Computed values

formula, symmetry, case, theory, remark, result
WSeTe, -, "phosphorus at the selenium position (PSe) in a sheet, 1 out of 12", MACE-MPA-0 (machine-learned potential), -, ΔE_sub 0.41 eV
LaB12, Fm-3m, "(001) surface, 3.8 Å film", r²SCAN, doubtful: it includes the strain energy of another functional's geometry, surface energy 3.25 J/m²
PbSbO2Br, I4mm, -, GGA-PBE, -, a 3.932 angstrom; c 13.31 angstrom; crystallographic density D_x 7.117 g/cc; average nearest-neighbor distance 2.474 angstrom; separation of the closest pair of atoms 2.186 angstrom
Co2CSe, Pmn21, "(100) surface, 7.0-Å-thick slab", MACE-MPA-0 (machine-learned potential), -, surface energy 0.62 J/m²
ordered Hf0.5Ti0.5Si2, Amm2, "neutral vacant titanium site (VTi), simulation box of 30 atoms", GGA-PBEsol, -, electronic density of states near the Fermi level (within about 0.4 eV) 0.248 states/eV per atom
ZrGe2Si3N8, Pm, -, GGA-PBE, -, crystallographic density D_x 4.140 g/cc; average nearest-neighbor distance 1.790 angstrom; a 8.012 angstrom; lattice parameter b 3.065 angstrom; c 8.049 angstrom; conventional unit-cell parameter β 118.6 °
GeC3, P-4m2, -, LDA, -, volume 8.3 Å³/atom
ordered In0.5Ga0.5P0.75As0.25, R3m, "(11-20) surface, 6.1-Å-thick slab", HSE, -, CBM depth below vacuum 4.46 eV